Calculated properties

diffusion of the pair of substitutional Ti and a vacancy on Al sites along the Σ11 (113)[1-10] symmetric tilt grain boundary in L12 Al3Sc by RPBE (remark: not checked against measurements; not relaxed in its magnetic state) => segregation energy from the same defect in bulk Al3Sc (negative if bound) -0.12 eV
diffusion of the pair of substitutional Ti and a vacancy on Al sites along the coincidence interface of Al3Sc(111) with O-terminated α-quartz SiO2(0001), matched at 3:4 surface cells, rotated by 30°, SiO2 strained by 1.7% and 1.7% by RPBE (remark: the same calculation in r2SCAN missed its lab check; an idealized interface; not relaxed in its magnetic state; a lower structure may exist) => segregation energy from the same defect in bulk Al3Sc (negative if bound) -2.25 eV